DFT results

Formula & Symmetry & Case & Method & Remark & net spin moment [μ_B/atom] \\
\hline
AlNi4 & - & (001) slab, thickness ~7 Å, Ga replacing the outermost Al atoms & HSE & doubtful: the cells may be in different spin or electronic states, so their differences needn't come from the stated change & 0.6 \\
AlCuPtMn & F-43m, cubic & - & r²SCAN & - & 1.0 \\
Ni3Pd4TiGe4 (001) surface & P-42m, tetragonal & 6.4 Å thick layer & HISS & - & 0.1 \\
RhCoNiAl3 & P4mm & (110) surface, 4.1 Å film & GGA-PBEsol & - & 0.0 \\
LaCoSb2 & P4/nmm & (100) surface, 10.9 Å film & HSE & - & 0.5 \\
CrClBr2 & C2/m, monoclinic & - & rev-vdW-DF2 & - & 0.8 \\
Ni2PdPt & R-3m, rhombohedral & - & r²SCAN & - & 0.6 \\
TaNbCrRu & - & (110) film, about 11 Å thick, with V for the outermost Cr & r²SCAN & - & 0.2 \\
AlFeCu2O4 (11-20) surface & P-3m1, trigonal & 7.0 Å thick layer & r²SCAN & - & 0.6 \\
Ni2Pt3Co2Fe (110) surface & P4mm, tetragonal & 9.4 Å thick layer & SOGGA & - & 1.1 \\
CuCo5 (11-20) surface & P-6m2, hexagonal & 3.7 Å thick layer & HISS & doubtful: the run may have ended in a false, metastable or unconverged electronic or spin state & 1.7 \\
Cr2Sr3O8 (100) surface & C2, monoclinic & 8.6 Å thick layer & LDA & - & 0.1 \\
Ni2Ca (10-10) surface & P6_3/mmc, hexagonal & 4.3 Å thick layer & HSE & - & 0.4 \\
CuNi2 (101) surface & I4_1/amd, tetragonal & 10.3 Å thick layer & vdW-DF2 & - & 0.3 \\
Ba2TiRuO6 & Fm-3m & - & AM05 & - & 0.2 \\
Au4TiMg & - & (010) slab, approximately 9 Å in thickness, {001}-oriented in the parent tetragonal frame, copper in place of the outermost gold & r²SCAN & - & 0.3 \\
Al4FeMn & P4/mmm, tetragonal & - & TM & - & 0.2 \\
CrHfP (001) surface & Pnma, orthorhombic & 14.9 Å thick layer & LDA & - & 0.1 \\
TiRb2F5 (010) surface & Immm, orthorhombic & 15.8 Å thick layer & HSEsol & - & 0.1 \\
Pd10Mn (001) surface & C2/m, monoclinic & 5.9 Å thick layer & r²SCAN & - & 0.6 \\
Zn2PtCo (110) surface & Fm-3m, cubic & 4.2 Å thick layer & LDA+SOC & - & 0.3 \\
AlCo2Fe2 (0001) surface & R-3m, rhombohedral & 8.3 Å thick layer & r²SCAN & - & 1.7 \\
Ni3Co2 (110) surface & I4/mmm, tetragonal & 3.4 Å thick layer & HSE & doubtful: the run may have ended in a false, metastable or unconverged electronic or spin state & 1.3 \\
MnBa3N3 (0001) surface & P6_3/m, hexagonal & 13.6 Å thick layer & optPBE-vdW & - & 0.1 \\